Calculated properties

Calculations on orthorhombic Sr₃Cu₄ in #63 with r2SCAN yield a worst-axis ρ0λ of 38.2 ×10⁻¹⁶ Ω m². With r2SCAN, we obtain for monoclinic Cu₅Sn₂S₇ in #5 a Re(ε) at 633 nm of 5.9 and an imaginary dielectric function ε2(633 nm) of 4.9. Calculations on C16H8BrClF3NO in P-1 with r2SCAN+rVV10 yield a principal component of the electric field gradient at the chlorine site of 34.1 ×10²¹ V/m², a quadrupole asymmetry parameter for chlorine of 0.10, a Cl quadrupolar coupling constant CQ (absolute value) of 67.4 MHz and a frequency of the uppermost Cl NQR line of 33.8 MHz. Calculations on orthorhombic KSr₂F₆ in #71 with r2SCAN yield an n-type DOS effective mass of 4.5 m_0, a NC (300 K) of 2.4e+20 per cm³, a mh of 3.9 m_0, a density of states effective mass of holes of 8.3 m_0, a NV (300 K) of 6e+20 per cm³ and a valence-band separation Ev1 − Ev2 within the VBM spin channel of 0.01 eV. Calculations on RhPd8Zn2 in C2/m with r2SCAN yield a mean Rh Bader volume of 15.2 Å³, a mean Pd Bader volume of 15.3 Å³ and a mean Zn Bader volume of 10.9 Å³. Calculations on cubic V₆AlGe in #200 with r2SCAN yield a mean V Bader volume of 12.5 Å³, a mean Al Bader volume of 14.0 Å³ and a mean Ge Bader volume of 18.6 Å³. Calculations on LaPd4P2 in P42/mnm with r2SCAN yield an unscreened Drude ħω_p of 3.36 eV, an unscreened plasma energy (minimum over polarisation directions) of 2.84 eV, a lowest bulk plasmon energy of 15.50 eV, a quasi-static Q_LSPR (−ε1/ε2) at 633 nm of 0.04, a solar absorptance of an opaque sample of 45 % and a visible light transmittance of a 10 nm film of 31 %. With HSE06, we obtain for BaSr2Al2Sb4 in C2/m a calculated electronic band gap Eg with SOC included of 0.00 eV.